First-principles data

Pb4TiO6 (Cc), electrons / HSE06 + SOC / Seebeck coefficient at 600 K (doping 1e+18 per cm³) -638 μV/K / Seebeck coefficient at 600 K (doping 1e+19 per cm³) -440 μV/K / Seebeck coefficient at 600 K (doping 1e+20 per cm³) -244 μV/K / Seebeck coefficient at 600 K (doping 1e+21 per cm³) -64 μV/K
In2ZrBr6 (P4/mnc), mobile electrons / r²SCAN + SOC / Seebeck coefficient at 600 K (doping 1e+18 per cm³) -697 μV/K / Seebeck coefficient at 600 K (doping 1e+19 per cm³) -499 μV/K / Seebeck coefficient at 600 K (doping 1e+20 per cm³) -304 μV/K / Seebeck coefficient at 600 K (doping 1e+21 per cm³) -126 μV/K
BaAgSF (P4/nmm), mobile electrons / r²SCAN + SOC / Seebeck coefficient at 600 K (doping 1e+18 per cm³) -476 μV/K / Seebeck coefficient at 600 K (doping 1e+19 per cm³) -282 μV/K / Seebeck coefficient at 600 K (doping 1e+20 per cm³) -114 μV/K
Ge3(PO4)F3 (P1), electrons / r²SCAN + SOC / Seebeck coefficient at 600 K (doping 1e+18 per cm³) -715 μV/K / Seebeck coefficient at 600 K (doping 1e+19 per cm³) -517 μV/K / Seebeck coefficient at 600 K (doping 1e+20 per cm³) -322 μV/K / Seebeck coefficient at 600 K (doping 1e+21 per cm³) -144 μV/K
ZnGa2Se4 (P-42m), mobile electrons / r²SCAN + SOC / Seebeck coefficient at 600 K (doping 1e+18 per cm³) -366 μV/K / Seebeck coefficient at 600 K (doping 1e+19 per cm³) -187 μV/K / Seebeck coefficient at 600 K (doping 1e+20 per cm³) -100 μV/K
LaAgSeS (R-3m), electrons / HSE06 + SOC / Seebeck coefficient at 600 K (doping 1e+18 per cm³) -518 μV/K / Seebeck coefficient at 600 K (doping 1e+19 per cm³) -324 μV/K / Seebeck coefficient at 600 K (doping 1e+20 per cm³) -159 μV/K / Seebeck coefficient at 600 K (doping 1e+21 per cm³) -80 μV/K
Bi(SO3)F (P21/m), mobile electrons / r²SCAN + SOC / Seebeck coefficient at 600 K (doping 1e+18 per cm³) -676 μV/K / Seebeck coefficient at 600 K (doping 1e+19 per cm³) -478 μV/K / Seebeck coefficient at 600 K (doping 1e+20 per cm³) -284 μV/K / Seebeck coefficient at 600 K (doping 1e+21 per cm³) -118 μV/K
RhSiTe (P21/c), holes / HSE06 + SOC / Seebeck coefficient at 600 K (doping 1e+18 per cm³) 658 μV/K / Seebeck coefficient at 600 K (doping 1e+19 per cm³) 460 μV/K / Seebeck coefficient at 600 K (doping 1e+20 per cm³) 269 μV/K / Seebeck coefficient at 600 K (doping 1e+21 per cm³) 110 μV/K